Q: What does PBEsol on rescaled r2SCAN geometries give for Br bound to the Ti vacancy in AlTiN₂ (space group I4₁/amd) (6 N + 3 Ti + 1 Al around Br, one Al displaced from its own site to a site of Ti, vacancy formation included, Br reference Br₂(g), removed Ti reference pure Ti) (remark: not checked against measurements)?
A: The solution energy E_sol excluding zero-point energy is 9.85 eV and the zero-point-corrected dissolution energy (zero-point term from r²SCAN) is 9.88 eV.